BaVF6 in R-3m
functional: r2SCAN
remark: doubtful
electron effective mass: 7.85 m_0